DFT results

With transition-state theory on optB88-vdW//r2SCAN+rVV10 (no better than guessing on published processes), we obtain for the initial uptake of MoOCl4 with no inhibitor on bare Ta(110) vs. a-SiO₂ (4.1 OH/nm²) (p_precursor = 10 Pa) (remark: r2SCAN+rVV10 missed its lab check on sticking probabilities; first steps on ideal surfaces, not a film's selectivity; one patch of a glass that a learned potential made; the slab has a lower form; this approach missed its lab check on selectivity; uptake on Ta(110) may be too high) a log10 of the uptake rate on Ta(110) over that on SiO2 (250 °C) of 1.1, a log10 of the uptake rate on Ta(110) over that on SiO2 (400 °C) of 1.9 and a log10 of the uptake rate on Ta(110) over that on SiO2 (550 °C) of 2.4.